Calculated properties

| Formula | Space group | Functional | Remark | Energy of formation [eV per atom] |
|---|---|---|---|---|
| trigonal Al1 B1 In1 P3 | P3m1, No. 156 | hybrid DFT (HSE06) | - | -0.16 |
| tetragonal Bi1 Ca2 Mg1 N1 | P4/mmm, No. 123 | DFT (PBEsol) | - | -0.95 |
| orthorhombic yttrium scandium aluminum nitride YSc₂AlN₄ | Cmmm, No. 65 | rSCAN | - | -1.85 |
| rhombohedral rhodium nickel silicide RhNiSi₄ | R3̄m, No. 166 | TPSS | - | -0.40 |
| tetragonal silver palladium germanide Ag₄Pd₄Ge | I4/mmm, No. 139 | DFT (r2SCAN) | - | -0.09 |
| orthorhombic B3 C1 Y2 | Imm2, No. 44 | DFT (LDA) | - | -0.58 |
| rhombohedral Al1 As2 B4 P3 | R3m, No. 160 | DFT (r2SCAN) | - | -0.24 |
| tetragonal Pt₂CuAl intermetallic | I4/mmm, No. 139 | PET-OMAD-S (machine-learned potential) | - | -0.72 |
| cubic TiTaWGa intermetallic | F4̄3m, No. 216 | DFT (LDA) | - | -0.16 |
| trigonal C2 Sc1 Se2 Y3 | P3m1, No. 156 | DFT (PBEsol) | - | -1.21 |
| Mn2InAl | P4/mmm | PET-OMat-S (machine-learned potential) | - | -0.03 |
| cubic cobalt rhodium silicide Co₃RhSi₈ | Pm3̄m, No. 221 | DFT (PBEsol) | - | -0.57 |
| tetragonal Ni₂WCu intermetallic | P4/mmm, No. 123 | SCAN | - | 0.04 |
| Zr2N | I41/amd | DFT (LDA) | doubtful: it includes the strain energy of another functional's geometry | -1.53 |
| cubic gold nitride Au₃N | Pm3̄m, No. 221 | DFT (PBEsol) | - | 0.84 |
| tetragonal Ag1 Cd1 Cu1 S4 Sn1 | I4̄, No. 82 | DFT (PBEsol) | - | -0.40 |
| hexagonal cadmium phosphide CdP₂ | P6₃/mmc, No. 194 | optB88-vdW | - | 0.06 |
| rhombohedral bismuth selenide Bi₄Se₃ | R3̄m, No. 166 | r2SCAN+D4 | - | -0.30 |
| Ag4InGaO8 | I-4 | DFT (LDA) | doubtful: it includes the strain energy of another functional's geometry | -0.75 |
| triclinic Al2 Ga2 S3 Se2 Te1 | P1, No. 1 | revTPSS | doubtful: it includes the strain energy of another functional's geometry | -0.71 |
| monoclinic Br1 H4 I1 Rb6 | C2/m, No. 12 | DFT (r2SCAN) | - | -0.79 |
| orthorhombic As2 S1 Sc3 | Immm, No. 71 | MS0 | - | -1.67 |
| ZrRhAl5 | P4/mmm | DFT (r2SCAN) | - | -0.69 |
| monoclinic bismuth phosphide BiP₅ | Cm, No. 8 | rev-vdW-DF2 | - | 0.09 |